DFT results

Compound	Symmetry	Case	Functional	Result
Ag3Sb	Pmmn	(010) biaxial strain, ε = +2.25%	hybrid DFT (HSE06)	D(E) averaged from about 0.2 eV below to about 0.2 eV above EF 0.142 states/eV per atom; E_strain 6.252 meV/atom; average in-plane normal stress (+ tensile, − compressive) 2.114 GPa
AgRu2W	Ama2	in the WRu2Ir lattice	hybrid DFT (HSE06)	D(E) averaged from about 0.2 eV below to about 0.2 eV above EF 0.586 states/eV per atom
Cu4Ru	I4/mmm	-	optB88-vdW	D(E) averaged from about 0.2 eV below to about 0.2 eV above EF 0.679 states/eV per atom
VTe4	P4/mcc	in the TaTe4 lattice	optPBE-vdW	D(E) averaged from about 0.2 eV below to about 0.2 eV above EF 0.456 states/eV per atom